DFT results

Cu₂GaBSe₄ (I4̄) by r²SCAN → valence-band hole effective mass within the ab plane 0.89 m_0, effective hole mass along the crystallographic c axis 0.68 m_0
filled skutterudite UPt₄Ge₁₂ by r²SCAN → mean Bader atomic volume of uranium 23.1 Å³, mean Bader atomic volume of platinum 21.8 Å³, mean Bader atomic volume of germanium 17.6 Å³
Cd₂Ge₂AsP₃ (C2) by HSE → theoretical energy band gap 1.4 eV
Sr₆PtAg₂N (P2₁/c) by r²SCAN → electronic density of states at the Fermi level N(EF) 0.65 per eV per atom
RbHgMnBr₅ (C2/c) by r2SCAN+U+rVV10 → electron effective mass me* at 17° from c 0.46 m_0, electron effective mass along b 0.72 m_0, electron eff. mass (17° off the (100) normal) 0.80 m_0
MgFeGa₄O₈ (Cm) by r2SCAN+U → energy above hull (E_hull) 46 meV/atom, theoretical density 5.54 g/cm³
Eu₂ThH₈ (Immm) by r²SCAN → nearest-neighbour H–H distance 2.25 Å, minimum Th–H interatomic distance 2.30 Å, minimum Eu–H interatomic distance 2.35 Å
MnP₄O₁₂ (P2₁) by r2SCAN+U → mean atomic volume 14 Å³ per atom
PbCrNbO₆ (P3̄1c) by r2SCAN+U shifted to the HSE06 gap → n∞ 2.48, high-frequency relative permittivity 6.15, optical constant n at 589 nm 2.90, long-wavelength birefringence 0.069, birefringence value (Δn) at λ = 589 nm 0.055, absorption threshold for vertical transitions at α = 1 μm⁻¹ 2.14 eV
Bi₃FeCr₂O₁₂ (C2/c) by r2SCAN+U → total magnetic moment per atom 0.0 μB per atom
La2CoNi (Amm2) by r²SCAN → absolute value of the nuclear quadrupole coupling constant of nickel 12.8 MHz, highest ν_NQR(Ni) 7.30 MHz
RbSb₂ (C2/m) by r2SCAN+rVV10 → mean Bader atomic volume of rubidium 31.2 Å³, mean Bader atomic volume of antimony 44.4 Å³
CrAmCmHfO₆ (F4̄3m) by HSE → theoretical minimum direct energy gap 1.52 eV
SrCeN₂ (R3̄m) by r2SCAN shifted to the HSE06 gap → n∞ 2.75, high-frequency relative permittivity 7.56, optical constant n at 589 nm 3.36, long-wavelength birefringence 0.247, birefringence value (Δn) at λ = 589 nm 0.543, absorption threshold for vertical transitions at α = 1 μm⁻¹ 2.15 eV
Ba₃Au₃As₂ (Cmcm) by r2SCAN+rVV10 → ε2 at 0.5 eV excluding the intraband (Drude) term 4.7, ε2 at 0.75 eV excluding the intraband (Drude) term 12, ε2 at 1 eV excluding the intraband (Drude) term 9.7, ε2 at 1.25 eV excluding the intraband (Drude) term 6.7, ε2 at 1.5 eV excluding the intraband (Drude) term 10, ε2 at 2 eV excluding the intraband (Drude) term 13
LiCuZrS₃ (P2₁/m) by r²SCAN → mean Bader atomic volume of lithium 3.6 Å³, mean Bader atomic volume of copper 12.1 Å³, mean Bader atomic volume of zirconium 12.7 Å³, mean Bader atomic volume of sulfur 25.3 Å³
CoHC5O4 (C2/m) by r²SCAN → electron density-of-states effective mass 0.88 m_0, effective density of states for electrons at T = 300 K 2.1e+19 per cm³, gap to the next-higher conduction band in the same spin channel 0.35 eV, energy separation to the opposite-spin conduction band minimum 0.25 eV, hole effective mass mp* 7.7 m_0, hole density-of-states effective mass 4.2 m_0
LaPt₄Au (F4̄3m) by r²SCAN → real part of the dielectric function at 633 nm 2.7, ε2 at 633 nm 17
LaAuTeS (Pbcm) by r2SCAN+rVV10 → mean Bader atomic volume of lanthanum 21.6 Å³, mean Bader atomic volume of gold 23.8 Å³, mean Bader atomic volume of tellurium 29.3 Å³, mean Bader atomic volume of sulfur 25.8 Å³
BaZn2(SeO3)2Cl2 (R-3m) by r2SCAN shifted to the HSE06 gap → n∞ 1.84, high-frequency relative permittivity 3.39, optical constant n at 589 nm 1.87, long-wavelength birefringence 0.049, birefringence value (Δn) at λ = 589 nm 0.054, V-number 41
Rb2CaCdAs2 (P-4m2) by r2SCAN+rVV10 → mean Bader atomic volume of rubidium 30.7 Å³, mean Bader atomic volume of calcium 14.5 Å³, mean Bader atomic volume of cadmium 24.7 Å³, mean Bader atomic volume of arsenic 42.3 Å³
CsCrSnCl6 (P312) by r2SCAN+U+rVV10 → theoretical energy band gap 1.9 eV
Ac₂ScVO₆ (P2₁/c) by r2SCAN+U → occupation n_3d per V atom 3.1, VBM-referenced center of mass of the occupied V 3d partial DOS -2.25 eV, occupation n_2p per O atom 4.8, VBM-referenced center of mass of the occupied O 2p partial DOS -3.73 eV
C₆H₁₂N₂O₇P₂ (P1̄) by r2SCAN+rVV10 → elastic constant C44 2.9 GPa, elastic constant C55 8.9 GPa, elastic constant C66 18.5 GPa, elastic constant C14 -0.1 GPa, elastic constant C15 4.9 GPa, elastic constant C16 5.9 GPa
Cu₂O (I4₁/amd) by r2SCAN shifted to the HSE06 gap → ordinary refractive index at 589 nm 4.81, refractive index nc at 589 nm 3.40 [experimental value: Cu2O (cuprite, Pn-3m): refractive index 2.8, refractive index 2.85 (mean visible light, rounded)]
GaSbS₃ (Pnma) by r2SCAN+rVV10 shifted to the HSE06 gap → theoretical absorption threshold measured from the band-gap energy 0.20 eV, absorption threshold for vertical transitions at α = 10 μm⁻¹ 3.10 eV, direct contribution to the absorption coefficient at 589 nm 0.00 per μm, limiting efficiency of a 0.5-micrometre-thick solar cell based on the direct absorption spectrum 12.5 %
CsNa₂HgF₆ (C2/m) by r²SCAN → electron density-of-states effective mass 36 m_0, effective density of states for electrons at T = 300 K 5.4e+21 per cm³, gap to the next-higher conduction band in the same spin channel 3.79 eV, hole effective mass mp* 9.0 m_0, hole density-of-states effective mass 19 m_0, effective density of states at the valence band edge at 300 K 2.1e+21 per cm³
Pd₂CuAl (P4/mmm) by r²SCAN → electric field gradient Vzz at Pd -1.39 ×10²¹ V/m², quadrupole asymmetry parameter for palladium 0.00, absolute value of the nuclear quadrupole coupling constant of palladium 22.2 MHz, highest ν_NQR(Pd) 6.67 MHz, electric field gradient Vzz at Cu 1.13 ×10²¹ V/m², quadrupole asymmetry parameter for copper 0.00
CaZn₅Al₇ (Imm2) by r²SCAN → hyperbolic bandwidth 0.00 eV, avg. Im ε_inter for λ from 800 to 2500 nm 94
NiCoSe₄ (C2/m) by r2SCAN+rVV10 → elastic constant C46 -14.0 GPa
K2TiSi6O15 (P21) by HSE → theoretical minimum direct energy gap 5.45 eV, theoretical fundamental gap including spin–orbit effects 5.45 eV
Co₂₈Al (I4̄3m) by r2SCAN + SOC → net spin magnetization 1.83 T